First-principles data

H2* → 2 H* on Cp-precovered Mo(110) (1.7 Cp/nm²) (1.75 nm² of surface per periodic cell) was studied in rev-vdW-DF2 (remark: this method missed its lab check on clean surfaces' barriers; the clean surface's cell may differ in width), where its change in transition-state energy from the clean surface, with both energies relative to the gas equals 0.02 eV. Within ωB97X-D3(BJ), CuCl + H2O → CuH(OH)Cl (gas phase, oxidative addition) is found to have a Δ‡S at 298 K and 1 bar (triplet path, vs. separated reactants) of -109.3 J/(mol K) and a zero-point component of ΔH‡ for the S = 1 pathway vs. separated reactants of -12.1 kJ/mol. monoclinic (P21/c) HfO2 with Gd on 6.25% of the cation sites and compensating vacancies on 1.56% of the O sites (clamped to the polar phase's (001) plane at +3% biaxial strain, in its own lowest orientation, one quasi-random Hf30Gd2O63 cell) was studied in PBEsol (remark: not checked against measurements), where its average low-frequency dielectric constant at constant strain equals 18.5, its static out-of-plane κ at fixed strain, long and twofold axes in the film plane equals 20.3, its mean high-frequency relative permittivity equals 4.86, its lowest principal static dielectric constant at constant strain equals 16.1, its middle principal static relative permittivity at fixed strain equals 19.1 and its largest principal static εr at constant strain equals 20.3. The reaction HCOOH → O2CH* + H* (by O-H scission, opening one of the surface's Si-O bonds) on amorphous SiO2 surface bearing 4.1 OH groups per nm² (cell footprint 1.45 nm²) was studied in rev-vdW-DF2//r2SCAN+rVV10 (remark: not checked against measurements; one patch of a glass that a learned potential made; the slab has a lower form), where its E(adsorbed products) − E(separated reactants), with the surface annealed equals -0.97 eV. Cu-site Rh impurity at the 60° dislocation (b = 1/2⟨110⟩) in cubic copper (space group Fm-3m, #225) (Burgers vector b = 1/2⟨110⟩, ξ = ⟨110⟩, glide on (111), linear defect density of 1 per 7.6 Å) was studied in PBEsol (remark: the same calculation in r2SCAN missed its lab check), where its Eb to the dislocation, positive if attractive equals 0.09 eV. Within RPBE on r2SCAN geometries, Na in solid solution in cubic cobalt disilicide (space group Fm-3m, #225) (Δμi ≤ 0 and vacancy E_f ≥ 0 as the only bounds on the rich limits, no limits from other compounds) (remark: the same calculation in r2SCAN missed its lab check; this route is in doubt) is found to have an equilibrium activation energy Q for diffusion via Si vacancies in the Co-rich limit, measured from its lowest-energy site of 1.98 eV and an equilibrium activation energy for diffusion by the Si vacancy mechanism, relative to its most stable site (Si-rich limit) of 2.82 eV. CNH* -> CN* + H* on PtSi(011) with Si termination, in the b < a < c setting was studied in r2SCAN+rVV10//rev-vdW-DF2 (remark: the same calculation in rev-vdW-DF2 missed its lab check; the saddle is mainly another motion than the bond's breaking), where its reaction barrier measured from the adsorbed reactant equals 0.26 eV. Within ωB97M-V//ωB97X-D3(BJ), dissociative attachment (e + BiBr → Bi⁻ + Br, gas phase) (remark: not checked against measurements) is found to have a thermochemical threshold at 0 K of 1.46 eV. Within ωB97X-D3(BJ), the gas-phase insertion HfI4 + SiCl2 → Hf(SiCl2I)I3 (remark: the bond is only partly broken in the product) is found to have a S(products) − S(reactants) at 298 K and 1 bar of -158.5 J/(mol K) and a ZPE correction to ΔH_rxn of 4.5 kJ/mol. An O atom (bonded to 2 In and 1 Zn; 2.97 Å from the defect) at interstitial H (charge -1; as H on metal; nearest metals Zn at 1.6 Å, In at 1.9 Å, Zn at 2.6 Å, Ga at 3.0 Å and In at 3.3 Å) in InGaZnO4 in the amorphous state was studied in r²SCAN (remark: not checked against measurements; a learned potential made the glass; usually not the lowest form at this charge; without the cell's charged background, about 0.2 eV higher per unit of positive charge; with the core hole its sign may differ), where its initial-state O 1s binding energy relative to the average for oxygen in the defect-free film equals -0.73 eV and its O 1s BE shift (initial state only, same atom, defective minus pristine) equals -0.10 eV. the reaction Mo(NH3)Br* → Mo(NH2)Br* + H* on Mo/N-terminated β-Mo2N(001) was studied in harmonic transition-state theory on r2SCAN+rVV10//rev-vdW-DF2 (remark: the same calculation in rev-vdW-DF2 missed its lab check on barriers), where its log10 of the forward rate coefficient in s⁻¹ at 200 °C equals 4.4, its log10 of the forward rate coefficient in s⁻¹ at 300 °C equals 5.7 and its log10 of the forward rate coefficient in s⁻¹ at 400 °C equals 6.5. Within r2SCAN ΔSCF, a Zn atom (neighbours O at 1.90, 1.91 and 1.92 Å; nearest metal Zn at 2.92 Å) in a-InZnO (In:Zn = 1:2) (defect-free, melt-quenched sample 2) (remark: not checked against measurements; a learned potential made the glass) is found to have a zinc 2p core-level binding energy minus its mean value in the film without defects of 0.66 eV.